DFT results

LDA gives Sn-site Ta in Sn2TiO4 (P42/mbc) (1 out of 8) (remark: doubtful: it includes the strain energy of another functional's geometry) a substitution energy of 0.49 eV.
PBEsol gives Ge-site Sb (next to 3 Ge and 1 Sn) in ordered Sn0.6Ge0.4 (Cm) (1 out of 12) (remark: doubtful) a substitution energy of 0.23 eV.
r2SCAN predicts that Te-site Sb (next to 1 Ag and 2 In) in AgIn5Te8 (P-42m) (1 out of 16) has a substitution energy of 1.17 eV.
HSE06 gives Ga-site In (10-fold site) in YRuGa3 (Pm-3m) (1 out of 18) a substitution energy of 0.66 eV.
r2SCAN predicts that O-site H (next to 2 Si) in Bi2Si3O9 (P63/m) (1 out of 18) has a substitution energy of 7.12 eV.
PBEsol gives Ta-site W in HfZrTaSi6 (P2) (1 out of 4) a substitution energy of 0.53 eV.
PBEsol gives Se-site Te (next to 1 Ca and 3 Mo) in Chevrel phase CaMo6Se8 (1 out of 16) a substitution energy of 1.04 eV.
PBEsol gives Mo-site vanadium in ordered W0.8Mo0.2 (I4/m) (1 out of 5) a substitution energy of -0.45 eV.